ordered Sn<sub>0.5</sub>Ge<sub>0.5</sub>S<sub>1.25</sub>Se<sub>0.75</sub> [Cm] was studied in PBE+D3 (remark: doubtful: it includes the strain energy of another functional's geometry), where its ΔE<sub>f</sub> equals -0.31 eV/atom.

Zr<sub>4</sub>CN [Cmmm] was studied in PW91 (remark: doubtful: it includes the strain energy of another functional's geometry), where its ΔE<sub>f</sub> equals -0.97 eV/atom.

Within r2SCAN+rVV10, ordered Mg<sub>0.5</sub>Hg<sub>0.25</sub>Zn<sub>0.25</sub>O [Amm2] is found to have a ΔE<sub>f</sub> of -1.86 eV/atom.

Pd2InSb [Pmn21] was studied in PET-OMat-S (machine-learned potential), where its ΔE<sub>f</sub> equals -0.46 eV/atom.

Within DFT (PBEsol), HgZrS<sub>3</sub> [R-3c] is found to have a ΔE<sub>f</sub> of -0.90 eV/atom.

Within PET-OMat-S (machine-learned potential), ordered Al<sub>0.5</sub>Ga<sub>0.5</sub>N [Pmn2<sub>1</sub>] is found to have a ΔE<sub>f</sub> of -0.99 eV/atom.

Within PET-OMAD-S (machine-learned potential), TaTi<sub>2</sub>Si<sub>3</sub>C<sub>6</sub> [P3m1] is found to have a ΔE<sub>f</sub> of -0.11 eV/atom.

ordered Mg<sub>0.5</sub>Zn<sub>0.5</sub>GeO<sub>3</sub> [Cm] was studied in DFT (PBE) (remark: doubtful: it includes the strain energy of another functional's geometry), where its ΔE<sub>f</sub> equals -1.66 eV/atom.